Simulation summary

[LDA] caustic potash (KOH) (#14): energy of formation = -1.59 eV per atom [measured: KOH (monoclinic, P21/m): formation enthalpy -424.7 kJ/mol (298.15 K)]
[revPBE+D3] platinum (Pt): net moment = 0.00 μB per atom